| crystal | symmetry | case | theory | remark | electron band mass [m0] |
|---|---|---|---|---|---|
| HgTeCl | P-1 | sheet, 3 layers | r²SCAN+D3(BJ)+SOC | - | 0.22 |
| InRbS2 | #166 | - | AK13 | doubtful | 0.65 |
| AlAu4Ga3Zr4 | #215 | - | LDA | - | 0.36 |
| La2O6SnSr | #146 | - | PBEsol | - | 0.48 |
| BrO4Rb | #62 | - | SCAN | - | 0.79 |
| BeHgS2 | #31 | - | r2SCAN | - | 0.24 |
| BaMg2O14Si4Sr3 | #8 | - | PBEsol | - | 0.44 |
| In8Te2Se3S3 | Cm | - | r²SCAN+D3(BJ) | - | 0.14 |
| Ba4Ca5Se3Te6 | #5 | - | HSE06 | doubtful | 0.38 |
| As2Fr2Sb | #12 | - | PBEsol | - | 0.42 |
| Ca2CdMgP4Sr2 | #8 | - | OFR2 | - | 0.37 |
| Ga2SeTe4 | #12 | - | r²SCAN+D3(BJ) | - | 0.36 |
| Pb2SnS2Se | P-3m1 | - | r2SCAN | doubtful: the gap is so narrow that the bands may be inverted | 0.13 |
| Ga2SeTe | #12 | freestanding sheet, 3-layer stack | MS0 | doubtful | 0.21 |
| Ge2SSb4Te7 | #6 | - | r²SCAN+rVV10 | doubtful | 0.23 |
| Ba2Bi2O2Te3 | C2/m | - | vdW-DF2 | doubtful | 0.26 |